According to LC-ωPBE-D3(BJ)/SMD//B3LYP-D4, the aqueous Si-N bond scission in Si(SiH$_3$)$_2$(NH$_2$)-NHSiH$_3$, a silicon-rich nitride cluster, by HF (3 additional explicit water molecules, 1 M etchant, associative pathway, not the lowest path found) (remark: this method missed its lab check; rough, as a constrained structure stands in for a saddle; ωB97M-V's Si-N barriers are far below those from measured etch rates) has a maximum Gibbs energy rise from the reactants or any minimum to a later transition state at 25 °C of 74.4 kJ/mol.
According to r2SCAN with semicore states, a Zn atom (bonded to 4 O at 1.89 to 2.00 Å) in amorphous In-Ga-Zn oxide (In:Ga:Zn = 1:1:2) (defect-free, quenched sample 8) (remark: such values missed their lab check; a learned potential made the glass) has a ⁶⁷Zn quadrupole coupling constant (C_Q) of -19.1 MHz.
At the r2SCAN+rVV10 level, polar orthorhombic (Pca21) HfO$_2$ with Ba on 6.25% of the cation sites and compensating vacancies on 3.12% of the O sites ((001)-oriented film at +2% epitaxial strain, biaxial, one Hf$_{30}$Ba$_2$O$_{62}$ special quasirandom structure, uniform switching through the Pbcm phase, oxygen ions passing through the cation planes) shows a mean anion–cation relative displacement of 0.690 angstrom and an effective anion charge averaged over the switching path of -2.11 e.
At the DFT-r2SCAN level, Hg$_\text{Ge}$ in tetragonal GeO$_2$ (total magnetization (μB): 2 for q = 0, 1 for q = -1) shows a mass-weighted displacement ΔQ between charge states 0 and -1 of 0.95 amu^½ Å and a maximum ionic displacement between the 0 and -1 charge states of 0.09 angstrom.
According to r2SCAN+rVV10, an isolated Al adatom on Al(111) with in-surface Mn at a concentration of 1/4 ML (remark: this method missed its lab check on metal adatoms; the adatom is metastable, as it's lower once it enters or rearranges the surface; the adatom is partly embedded, or the surface buckles under it; the added element's arrangement is assumed) has an adsorption energy referenced to the isolated gas-phase atom (negative if bound) of -2.680 eV.
At the DD-r2SCAN level, the Y$_\text{Zr}$–Y$_\text{Zr}$ pair in baddeleyite (ZrO$_2$) (energetically preferred configuration in each charge state) (remark: the pair may not be bound; not checked against measurements) shows a relaxation volume ΔV$_{rel}$ of the -2 charge state, Fermi energy at the valence band edge of 15.1 Å^3, a relaxation volume for q = -2, E$_F$ at the CBM of 14.5 Å^3, a rate of change of the formation energy with equibiaxial tensile strain in (001), charge -2, Fermi level at the top of the valence band of -294 meV/% and a strain derivative of the defect formation energy under uniaxial tension along [100], charge state -2, Fermi level at the VBM of -152 meV/%.
According to rev-vdW-DF2, Al(C2H5)2Cp adsorbed on Al/Ru-terminated RuAl(110) (remark: this method missed its lab check; an adsorbate's ring lies on the surface, and has nearly left its metal) has a formation energy (against Al(C2H5)2Cp(g)) of -3.23 eV and a formation energy w.r.t. Al(s) + CH$_4$(g) + H$_2$(g) of 5.40 eV.
At the ωB97M-V/SMD//B3LYP-D4 with no outer waters level, [NbO(C$_2$HO$_4$)(C$_2$O$_4$)(H$_2$O)$_2$] dissolved in water (distorted pentagonal bipyramidal, singlet, ligand bound by 4 carboxyl O, protonated at carboxyl O; ligand, in any protonation state: oxalate) shows an IAO charge on Nb of 1.83 e, a C$_2$HO$_4$ ligand charge (IAO) of -0.52 e, a C$_2$O$_4$ ligand charge (IAO) of -1.21 e, an average H2O ligand charge (IAO) of 0.22 e, an IAO-derived charge on the oxo (=O) ligand of -0.55 e and a q$_{IAO}$(most positive H) of 0.453 e.
At the PBEsol on HSE06 geometries level, Au on a lattice site paired with an interstitial vanadium atom in Si (charge +1, spin 1/2, about C2v symmetry, nucleus: Au with 4 Si at 2.40 to 2.46 Å and 1 V at 2.75 Å, part of the defect, 2.75 Å from the atom with the most spin) (remark: transition-metal guests' couplings missed their lab check; the ground state is unsure; may be spin-contaminated; rough, as it's sensitive to the k-mesh; the orbital term is left out, and may be large) shows an isotropic part of the ¹⁹⁷Au hyperfine tensor of 1.87 MHz and a ¹⁹⁷Au anisotropic hyperfine coupling b (A$_∥$ = a + 2b) of -7.18 MHz.
According to DFT-r2SCAN, a Ga atom (neighbours O at 1.82, 1.83 and 1.88 Å; H at 1.63 Å; nearest metal Ga at 3.03 Å; 1.63 Å from the defect) at an O vacancy holding one H (charge -1; as H on metal; the missing O was bonded to 1 Ga and 2 Zn; nearest metals Ga at 1.7 Å, Zn at 2.0 Å, Zn at 2.3 Å, Zn at 2.8 Å and Ga at 3.6 Å) in amorphous Ga-Zn oxide (Ga:Zn = 1:1) (remark: such values missed their lab check; a learned potential made the glass; it may ionize in a larger cell; metals trap two of the electrons; the sign means little, as η is near 1) has a NQCC C_Q for Ga-71 of -9.2 MHz and an asymmetry parameter of the nuclear quadrupole interaction of 0.97.
According to PBEsol on r2SCAN geometries, a single Sb interstitial in amorphous sp² BN (lowest-energy site per supercell, averaged over supercells) (remark: not checked against measurements; the glass is a bond-switching model; inside a band) has a (3+/2+) defect level above the top of the valence band of -0.24 eV.
According to DFT-r2SCAN, the recoil ejection of Br from the surface of reconstructed amorphous Al$_2$O$_3$ with OH, then OH replaced by Br at 0.9 per nm² (Br recoil perpendicular to and away from the surface, site 0.55 Å below the outermost atom, 1 Br–Al surface bond, cell area 1.11 nm², 0 K) (remark: a learned potential made the glass; on a coarse k-mesh that may miss the band edges) has a theoretical electronic band gap of the surface slab before the recoil impulse of 4.24 eV.
At the DFT-r2SCAN level, heavily doped ZnTe (F-43m) with 3.12% substitution of Te by Br ([Br] = 5.6×10²⁰ cm⁻³) (neutral dopants in a periodic supercell, lattice constants fixed at the undoped r2SCAN+rVV10 values, without SOC) (remark: not checked against measurements) shows a zone-folding-corrected Fermi velocity ratio v$_F$(doped)/v$_F$(undoped band) of 0.98, a retained spectral weight (unfolded band, Fermi surface) of 94 %, a Br character of the band at the Fermi surface of 3.4 % and a replaced-atom character of the undoped band at the Fermi surface of 1.4 %.
According to DFT-r2SCAN, W$_\text{i}$ in baddeleyite-type HfO$_2$ (total magnetization (μB): 0 for q = +2, 1 for q = +1) (remark: this method missed its lab check) has a (2+/1+) defect level above the top of the valence band of 3.09 eV and a (2+/1+) defect level below the bottom of the conduction band of 1.50 eV.
According to RPBE//rev-vdW-DF2, Si$_2$Cl$_6$ on Si-terminated NbSi$_2$(10$\bar{1}$2) with 3.3 preadsorbed N(CH$_3$)$_2$ per nm² (cell cross-section 1.53 nm^2) (remark: the same calculation in rev-vdW-DF2 missed its lab check on clean surfaces; an adsorbed state may be short-lived) has an adsorption energy (negative values indicate binding) of 0.39 eV and a ΔΔE_ads vs. clean surface (positive = weaker binding) of -0.04 eV.
At the DFT-r2SCAN level, an extra O atom in amorphous W50Si20N30 (mean over cells, at the most stable site) (remark: a learned potential made the glass) shows a distance from O to the nearest host atom of 1.88 angstrom and a N$_c$ of O of 3.3.
At the ωB97M-V//ωB97X-D3(BJ) level, the gas-phase protolysis RuO(NH2)F3 + NH3 → RuO(NH2)2F2 + HF (remark: this method missed its lab check on activation energies) shows an enthalpy of activation at 298 K (singlet pathway, from separated reactants) of -23.6 kJ/mol.
At the DFT-r2SCAN level, Rh at the Mo Σ3 (112) symmetric tilt GB with [1$\bar{1}$0] tilt axis (bcc) (solute at the most compressed Mo site of the GB, 1 atom per 0.73 nm²) (remark: this method missed its lab check) shows an E$_{seg}$ relative to a substitutional site in bulk Mo (negative if bound) of -0.13 eV.
At the PBEsol on HSE06 geometries level, the Ca$_\text{Al}$–Mg$_\text{Al}$ pair in AlN (charge +1, spin 3/2, about Cs symmetry, nucleus: Al with 4 N at 1.85 to 1.95 Å, 4.08 Å from the atom with the most spin, mean of 2 alike) (remark: a state with opposed spins is lower; the ground state is unsure; the isotropic part lacks core polarization) shows an isotropic component of the aluminum-27 hyperfine interaction of -5.34 MHz and a ²⁷Al dipolar hyperfine coupling b (A$_∥$ = a$_{iso}$ + 2b) of 0.20 MHz.
At the ωB97M-V//r2SCAN+rVV10 level, the ligand transfer F* + BCl3 → Cl* + BFCl2, which hands Cl to a top Sn atom (originally bonded to 6 F; already with 2 Cl in place of as many F) on SnF$_4$(001) surface (1.65 nm^2 surface supercell) (remark: not checked against measurements) shows an E$_{ads}$ before reaction (negative = bound) of -0.32 eV and a reaction energy with products still adsorbed, relative to the separated reactants of 0.19 eV.
At the r2SCAN+rVV10 level, the clean TiO$_2$-terminated tetragonal SrTiO$_3$(001) surface after substitution of 2.5 O nm⁻² by 2 Br each (1.21 nm^2 surface supercell) (remark: a rebuilt layer, which a real surface needn't reach) shows a mean net atomic charge (Bader) before modification, surface Sr that gains 1 added Br neighbors of 1.62 e, a Q$_{Bader}$ (mean, after modification) of surface Sr bonded to 1 added Br of 1.63 e, a pre-modification average Sr–O back-bond distance (bonds that remain unbroken) at surface Sr sites that bind 1 added Br of 2.689 angstrom and a final mean length of surviving Sr–O back bonds at surface Sr coordinated by 1 added Br of 2.802 angstrom.
According to LDA on PBEsol geometries, randomly distributed substitutional Ar on Al sites in NiAl (Pm$\bar{3}$m, cubic) (concentration 12% on the aluminum sublattice, 6.1 per 100 sites overall) (remark: the lattice partly rebuilt itself on relaxing; a cell changed shape, which a film might not allow) has an electronic density of states at the Fermi energy, N(E$_F$) of 0.45 states/(eV atom).
According to DFT-HSE06, Al on C's site next to Sn on C's site in C (Fd-3m) (in its lowest form at each charge) has a change in defect formation energy at -1.5% volumetric strain under hydrostatic deformation, charge state +1, Fermi level at the VBM of 982 meV, a change in defect formation energy at +1.5% volumetric strain under hydrostatic deformation, charge state +1, Fermi level at the VBM of -959 meV, a formation energy relative to the unstrained crystal at -2% biaxial strain in the (001) plane, most stable orientation, defect charge +1, Fermi energy at the valence band edge of 2450 meV, a formation energy relative to the unstrained crystal at +2% biaxial strain in the (001) plane, most stable orientation, defect charge +1, Fermi energy at the valence band edge of -1995 meV, an E$_{form}$(ε = -1%) − E$_{form}$(ε = 0), uniaxial σ ∥ [110], q = +1, E$_F$ = E$_V$, lowest-energy orientation of 463 meV and an E$_{form}$(ε = +1%) − E$_{form}$(ε = 0), uniaxial σ ∥ [110], q = +1, E$_F$ = E$_V$, lowest-energy orientation of -646 meV.
According to r2SCAN+rVV10, a single Mo adatom on TiN(111), with a full layer of NH in the places of the next N (remark: this method missed its lab check on barriers; a lower site may have been missed; the adatom is metastable, as it's lower once it enters or rearranges the surface; it may sink or react before it hops; it has partly or wholly broken a bond of the surface; an idealized termination) has an adatom migration barrier for hopping in the most favourable direction of 1.543 eV.
At the LAK on r2SCAN geometries level, a Ga atom (bonded to 4 O; 4.00 Å from the defect) at interstitial H (charge +1; as a hydroxyl; nearest metals Ga at 2.3 Å, Zn at 2.6 Å, Zn at 2.6 Å, Ga at 3.0 Å and Zn at 3.3 Å) in amorphous ternary oxide containing gallium and zinc in a mole ratio of 2 to 1 (remark: such values missed their lab check; a learned potential made the glass) shows a NQCC C_Q for Ga-71 of -15.7 MHz.
According to r2SCAN+rVV10, the band of the O-H stretch of weakly hydrogen-bonded OH bonded to Si (the lower in wavenumber of 2 such; 2 modes per cell) at the reacting site before the step O-H* + HfCp(NMe2)3 → O-Hf(C5H5)(NMe2)2* + HNMe2 on SiO$_2$(101) (α-cristobalite, 4.9 single silanols/nm²) (supercell cross-section 1.6 nm²) (remark: such values missed their lab check in r2SCAN+rVV10) has an intensity-weighted ⟨ν̃_harm⟩ of 3697 cm^-1 and a harmonic frequency with H replaced by D of 2693 cm^-1.
According to ωB97X-D3(BJ), the transition state of the gas-phase protolysis Ti(CH3CH(CH3)O)4 + CH3OH → Ti(CH3CH(CH3)O)3(CH3O) + CH3CH(CH3)OH (on the singlet surface) has an imaginary frequency ν‡ (absolute value) of 885 cm^-1 and an overall charge on the first reactant's atoms by Hirshfeld (stockholder) partitioning of 0.00 e.
At the ωB97X-D3(BJ) level, gas-phase abstraction from SiCl(CH$_3$)$_3$ by GeH$_3$ to form Si(CH$_3$)$_3$ and GeH$_3$Cl shows a Si–Cl bond distance (reacting bond, first reactant) of 2.08 angstrom, a MBO of the reacting Si–Cl bond in reactant 1 of 1.09 and a Si Hirshfeld charge (first reactant) of 0.39 e.
According to HSE06 on r2SCAN+rVV10 geometries, t-phase (P42/nmc) HfO$_2$ with Y and Gd dopants on 6.25% and 6.25% of the cation sites and compensating vacancies on 3.12% of the O sublattice (unstressed, disorder represented by a single Hf$_{28}$Y$_2$Gd$_2$O$_{62}$ quasirandom cell) (remark: not checked against measurements; the tetragonal cell is distorted, and is tetragonal only on average; 4f levels left out) has a theoretical band-gap energy (counting any defect levels) of 6.05 eV.
According to RPBE on rescaled rev-vdW-DF2 geometries, subsurface sulfur occupying an interstitial position in Si-terminated Mo$_3$Si(110) (S in its lowest-energy position at depths up to 2.15 Å, 1.5 atoms nm⁻²) (remark: the same calculation in rev-vdW-DF2 missed its lab check on pure metals; a host atom moved far off its site; metastable, as a structure with a displaced host atom lies lower) has an absorption energy (S referenced to gas-phase H$_2$S − H$_2$, negative = exothermic) of 3.14 eV and a ΔE relative to on-surface S of 4.52 eV.
According to ωB97M-V/SMD//B3LYP-D4, the aqueous cleavage of the Ge-O bond of Ge(GeH3)(OH)2-OGeH3 (a cluster model of germanium's native oxide) by H2O2 (keeping its O-O bond) (3 extra explicit H2O, [etchant] = 1 M, associative pathway) (remark: this method missed its lab check; the change with temperature is unreliable) has a maximum Gibbs energy rise from the reactants or any minimum to a later transition state at 80 °C of 95.2 kJ/mol and a lg(k/s⁻¹) per bond from Eyring theory at 80 °C and c(etchant) = 1 mol/L of -1.2.
At the rev-vdW-DF2 level, gaseous AlCe(OtBu)7 (from the crystal with space group R3, 1 formula unit per primitive cell) shows a dipole moment of 0.17 D, a lowest vibrational frequency in the harmonic approximation of 16 cm^-1, an average Al-O bond distance of 1.763 angstrom, an average Ce-O bond distance of 2.335 angstrom and a mean bridged Al-Ce distance of 3.019 Å.